Nb3Si2 (P4/mbm)
functional: WC
N(E) within ~0.4 eV of E_F: 0.599 states/eV per atom

Cu1 Ir1, slab cut parallel to the (110) plane, ~8 Å thick ({110} of the parent tetragonal lattice), outermost Cu replaced by Ag
functional: OFR2
electron work function: 5.02 eV

monoclinic ordered Sn0.25Si0.25Ge0.5 (Pm), neutral Sn_Ge (next to 3 Ge and 1 Sn), 32-atom supercell, referenced to the pure elements
functional: DFT-PBEsol
formation energy: 0.03 eV

tetragonal Au8 Ir1(110) surface (I4/mmm), 18.2 Å slab
functional: DFT-r2SCAN
average nearest-neighbor distance: 2.838 Å
film thickness (nucleus to nucleus): 16.22 Å
closest atom–atom distance: 2.812 Å

monoclinic Rb2 Se5(010) surface (C2/m), 17.0 Å slab
functional: WC
electron affinity χ: 3.77 eV

monoclinic Pb1 Rb2 S4 Th1 (P2/m), Br_S (next to 1 Pb, 3 Rb and 2 Th), x_Br = 6.25%
functional: DFT-PBEsol
remark: doubtful: the moment doesn't fit the electron count, so bands are partly filled on this k-mesh
calculated widest band gap in the vicinity of the Fermi level: 1.718 eV
calculated E_gap (HOMO-LUMO): 0.000 eV

triclinic Pt1 Sn3 Sr3 (P-1), Sb_Sn (next to 1 Pt and 1 Sn), 1 of 12 replaced
functional: optB88-vdW
remark: doubtful: it includes the strain energy of another functional's geometry
substitution energy E_sub: -0.57 eV

tetragonal ordered Ta1.5Nb0.5Mo(110) surface (P4/mmm), 6.8 Å slab
functional: vdW-DF-cx
remark: doubtful
N(E) within ~0.2 eV of E_F: 1.043 states/eV per atom

InNbO4 (P2/c), (010) surface, 17.4 Å film
functional: MACE-MPA-0 (machine-learned potential)
surface energy per unit area: 0.74 J m⁻²

tetragonal Co1 Si1 Ta4 (I422), neutral Ta_Si, cell size N_atoms = 24
functional: r²SCAN+SOC
N(E) within ~0.4 eV of E_F: 0.769 states/eV per atom

Mn2Pt9Sn (P4/mmm), neutral Pt vacancy (site 2 of 4), 24-atom cell, from the pure elements
functional: MACE-MPA-0 (machine-learned potential)
formation energy: 1.58 eV

tetragonal Cd3 Mg2 Te6 Zn1 (P-4m2), neutral V_Mg, 24-atom supercell, referenced to the pure elements
functional: DFT-PBEsol
remark: doubtful
formation energy: 3.63 eV

orthorhombic Cd1 K2 O2(010) surface (Pbcn), 12.3 Å slab
functional: DFT-r2SCAN
surface energy per unit area: 0.64 J m⁻²

monoclinic titanium dibromide (C2/m)
functional: TASK
calculated smallest valence-to-conduction band gap at the same k-point: 0.383 eV

tetragonal Ba1 Na1 Nb2 O6 (P4/mmm), Sr_Ba, x_Sr = 25%
functional: MS-B86bl
N(E) within ~0.4 eV of E_F: 0.178 states/eV per atom

trigonal Au6 Ca1 Ga2 (P-31m), neutral Ga_i, cell size N_atoms = 27
functional: DFT-PBEsol
N(E) within ~0.4 eV of E_F: 0.319 states/eV per atom

zinc-blende ZnS (F-43m), Mo substituting for Zn, 1 in 16
functional: DFT (LDA)
remark: doubtful: it includes the strain energy of another functional's geometry
substitution energy E_sub: 3.71 eV

tetragonal La2 O2 Pd1(100) surface (I4/mmm), 3.9 Å slab
functional: r²SCAN+D3(BJ)-ATM
surface energy per unit area: 0.88 J m⁻²

rhombohedral Ga4 Ir1 Rh2 Sr1 (R-3m), neutral V_Ir, 32-atom supercell, referenced to the pure elements
functional: DFT-r2SCAN
formation energy: 0.60 eV

orthorhombic Au1 Ca1 In2(010) surface (Cmcm), 10.8 Å slab
functional: vdW-DF-cx
electron work function: 2.77 eV

tetragonal ordered W0.625Mo0.375 (P4/mmm), neutral V_W (site 1 of 3), 32-atom supercell, Mo-rich conditions
functional: PET-OMat-S (machine-learned potential)
formation energy: 3.04 eV

orthorhombic Mo1 Nb1 Si1(001) surface (Pnma), 16.1 Å slab
functional: DFT-HSE06
electron work function: 4.49 eV

orthorhombic As1 Cu3 S4 (Pmn21), Sn_Cu (site 2 of 2), 1 of 12 replaced
functional: DFT-PBEsol
N(E) within ~0.4 eV of E_F: 0.432 states/eV per atom

monoclinic gallium tantalate(110) surface (C2/m), 10.8 Å slab
functional: SCAN
electron affinity χ: 3.12 eV